1. amorphous SiO2 with 1.4 free OH per nm², etch step (*O)3Si(OH) + HF(g) → (*O)2SiF(OH) + *OH (HF breaking the Si-O back bond, with a neighbouring group of the surface as the proton's relay), at the Si that starts bonded to O at 1.62, O at 1.63, O at 1.65 and O at 1.66 Å, whose 1.63 Å bond breaks, 1.45 nm² cell: r2SCAN+rVV10 (remark: one patch of a glass that a learned potential made; one site of one small amorphous model; other bonds change too; the surface is metastable, as it has a lower form) change in outward dipole moment per cell from the initial surface to the adsorbed products -0.35 e Å
2. Si(100)-(2×1), with one H on each dimer atom, reaction Si-H* + Si2Cl6 → Si-Cl* + SiH(SiCl3)Cl2 (ligand's swap with surface hydrogen; SiCl3 = trichlorosilyl), 1.18 nm² cell: r2SCAN+rVV10 out-of-plane dipole moment change per cell from the starting surface to the transition state (outward positive) -0.38 e Å, net charge on the reacting H atom from Hirshfeld population analysis of the transition state -0.09 e, net charge on the reacting Cl atom from Hirshfeld population analysis of the transition state -0.10 e, outward dipole of the supercell after the reaction and removal of any gaseous by-product, minus that of the pre-reaction surface -0.13 e Å